hexagonal La2O3, hydrogen in an interstitial position next to an aluminum atom occupying a lanthanum lattice site, charge 0, spin 1/2, about C1 symmetry, nucleus: La with 7 O at 2.33 to 2.80 Å and 1 H at 2.69 Å, with the most spin | DD-PBE0 on HSE06 geometries (remark: this charge is never the stable one; the cell is far too small for this state; the isotropic part lacks core polarization) | A_iso(¹³⁹La): 52.1 MHz | anisotropic HF constant b of ¹³⁹La (defined by A∥ = a + 2b): 10.8 MHz